amorphous InGaZnO4, Ga atom (bonded to 4 O; 3.55 Å from the defect) at an O vacancy holding one H (charge +1; as H on metal; the missing O was bonded to 2 In, 1 Ga and 1 Zn; nearest metals In at 2.0 Å, Zn at 2.1 Å, Ga at 2.2 Å, In at 2.8 Å and Zn at 3.2 Å)
functional: r²SCAN
remark: not checked against measurements; a learned potential made the glass; without the cell's charged background, about 0.2 eV higher per unit of positive charge; with the core hole its sign may differ
initial-state Ga 1s binding-energy shift (relative to its element's mean in the defect-free film): -0.02 eV
initial-state Ga 1s binding-energy shift (relative to the same atom without the defect): 0.07 eV